{"compound": "Br-passivated 2×1 Si(100) surface with each dimer atom capped by a single Br", "system": "recoil ejection of Si from the surface, Si launched straight out along the surface normal, E_recoil = 17.93 eV, 4×Si-Si bonds, 3.31 Å under the highest atom, A = 1.18 nm², T = 0 K, one run", "method": "r2SCAN molecular dynamics", "out-of-plane kinetic energy of the silicon atom at 44.91 fs [eV]": 3.45, "out-of-plane kinetic energy of the silicon atom at 55.17 fs [eV]": 3.55, "out-of-plane kinetic energy of the silicon atom at 65.16 fs [eV]": 3.29, "out-of-plane kinetic energy of the silicon atom at 75.88 fs [eV]": 2.74, "out-of-plane kinetic energy of the silicon atom at 87.8 fs [eV]": 2.21, "out-of-plane kinetic energy of the silicon atom at 100.85 fs [eV]": 1.89}